r2SCAN+SOC predicts that n-type carriers in Sr<sub>2</sub>AgCuSe<sub>2</sub>F<sub>2</sub> in P-4m2 has a highest power factor over relaxation time (300 K) of 2.2 ×10¹⁰ W/(m K² s), a highest power factor over relaxation time (600 K) of 6.0 ×10¹⁰ W/(m K² s) and a highest power factor over relaxation time (900 K) of 10 ×10¹⁰ W/(m K² s).
r²SCAN gives Sr2InNbO6 in P21/c (at 300 K) a frequency below which heat is carried (50%) of 63 cm-1 and a frequency below which heat is carried (90%) of 205 cm-1.
r²SCAN gives Ti<sub>3</sub>B<sub>4</sub> in Immm a plasma energy of 4.1 eV, a root mean square Fermi speed of 0.46 ×10⁶ m/s, a states of both spins at Fermi level of 0.30 per eV per atom, an electron phonon coupling lambda of 0.22, a transport electron phonon coupling of 0.25 and a phonon energy below which half of the transport coupling lies of 39 meV.
r²SCAN predicts that Cu<sub>2</sub>GaAlS<sub>4</sub> in I-42m has an electron Frohlich coupling of 0.343, an electron polaron binding of 15 meV, an electron polaron mass of 0.26 m_e, a hole Frohlich coupling of 0.659, a hole polaron binding of 29 meV and a hole polaron mass of 1.0 m_e.
HSE gives Sm<sub>2</sub>Mo<sub>2</sub>O<sub>7</sub> in I4<sub>1</sub>/a an electronic permittivity of 5.98, a refractive index of 2.45, a birefringence of 0.011, a reflectance below the gap of 0.176 and an electronic polarisability of 21.1 Å³ per formula unit.
r2SCAN+rVV10 gives P<sub>2</sub>TeO<sub>7</sub> in P-1 a formation energy of -1.94 eV per atom. In the lab, P2TeO7 (phase not stated) shows a formation enthalpy of -1925.9 kJ/mol (298 K).
r²SCAN gives Y2Pd2O7 in Fd-3m (at 300 K) a cubic forces at classical thermal displacements percent of harmonic of 13, a four phonon percent of heat carrying phonons scattering of 4 and a tunnelling percent of conductivity of 3.
r²SCAN predicts that wesselsite (SrCuSi<sub>4</sub>O<sub>10</sub>) has an energy above hull of 5 meV/atom, a cohesive energy of 6.11 eV/atom and a density of 3.30 g/cm³.
HSE06+SOC gives p-type carriers in Cs<sub>3</sub>As<sub>5</sub>O<sub>9</sub> in P31m a Seebeck coefficient at 300 K (doping 1e+18 per cm³) of 711 μV/K, a Seebeck coefficient at 300 K (doping 1e+19 per cm³) of 513 μV/K, a Seebeck coefficient at 300 K (doping 1e+20 per cm³) of 316 μV/K and a Seebeck coefficient at 300 K (doping 1e+21 per cm³) of 128 μV/K.
HSE06+SOC predicts that Ba3ThSe7 in Imm2 has a undoped conductivity over relaxation time (900 K) of 0.00041 ×10¹⁸ per Ω m s.
r2SCAN+rVV10 gives Ag3VSeS3 in R3m (at 300 K) a cubic forces at classical thermal displacements percent of harmonic of 22, a four phonon percent of heat carrying phonons scattering of 46 and a tunnelling percent of conductivity of 8.
r2SCAN+U predicts that CaV<sub>2</sub>O<sub>5</sub> in Pmmn has a rms displacement along one axis at 298 K (Ca) of 0.084 Å, a rms displacement along one axis at 298 K (V) of 0.067 Å and a rms displacement along one axis at 298 K (O) of 0.089 Å.